DFT-PBEsol predicts that the (11-20) face of Ni2PdCo3 (#187) (film thickness 5.1 Å) has a surface formation energy of 2.48 J m⁻².
vdW-DF3-opt1 predicts that Ir6Ta7 (#166) has a density of electronic states g(E) within roughly 0.4 eV on either side of the Fermi level of 0.824 states/eV per atom.
HISS gives the point defect Ag_Zr (6-fold site) in hexagonal zirconium monoxide (site fraction 1/18) a density of electronic states g(E) within roughly 0.4 eV on either side of the Fermi level of 0.192 states/eV per atom.
HSEsol gives aluminum antimonide (AlSb) (#136) a hole effective mass m_h* harmonically averaged over directions of 0.332 m_e. When AlSb (zincblende, F-43m) is measured, the hole mass is 0.4 m_e (300 K).
DFT-PBEsol gives Ir4RuY5 (#123) an enthalpy of formation of -0.64 eV per atom.
PBEsol+U predicts that Cu2PrGe2 (#139) has a density of electronic states g(E) within roughly 0.2 eV on either side of the Fermi level of 0.248 states/eV per atom, a spin polarization near the Fermi level of -0.18 % and a maximum spin magnetic moment on a single atom of 1.994 μ_B. Experimentally, it has an ordered moment of 2.53 μB (for Pr).
DFT-r2SCAN gives the (110) face of BiNa3O4 (#13) (film thickness 8.5 Å) a mean nearest-neighbour (NN) spacing of 2.148 angstrom, an extent of the slab's atomic coordinates along the surface normal of 7.620 angstrom and a shortest nearest-neighbor distance of 2.036 angstrom.
DFT-HSE06 predicts that the point defect P_Te in sulvanite-type copper tantalum telluride (site fraction 1/16) (remark: doubtful: the run may have ended in a false, metastable or unconverged electronic or spin state) has a theoretical max. energy gap near E_F of 1.601 eV and a theoretical energy gap between occupied and unoccupied states of 0.000 eV.
DFT-PBEsol gives La4Pd3PtGe4N4 (I-42m) a cell volume per atom of 17.1 Å³ per atom.
r2SCAN+SOC predicts that the point defect Ag_Cu in Cu4Nb5Si4 (#87) (site fraction 1/12) has an energy of substitution of 1.08 eV.
HSEsol predicts that the (111) face of BiCs2F6 (#225) (film thickness 10.7 Å) has a theoretical bandgap energy of 0.00 eV.
DFT-r2SCAN predicts that the point defect Sb_Sn in SnInAg5 (#123) (site fraction 1/4) has a density of electronic states g(E) within roughly 0.4 eV on either side of the Fermi level of 0.332 states/eV per atom.
r2SCAN+D3(BJ) predicts that Sn4TiS5Se5 (#8) has an average layer-to-layer distance of 6.074 angstrom.
MACE-MPA-0 (machine-learned potential) predicts that GaZn2Ca3 (#164) has a G_VRH of 23.70 GPa, a VRH-averaged elastic modulus E of 56.53 GPa, an elastic stiffness constant C11 of 65.29 GPa, an elastic stiffness constant C12 of 15.33 GPa, an elastic stiffness constant C13 of 11.51 GPa and an elastic stiffness constant C33 of 68.74 GPa.
optB88-vdW predicts that Al3Pt2Ir (#139) has a density of electronic states g(E) within roughly 0.4 eV on either side of the Fermi level of 0.233 states/eV per atom.
DFT-r2SCAN gives a nanosheet of MoAg2Br6 (#148) (number of layers: 1) a theoretical bandgap energy of 0.00 eV.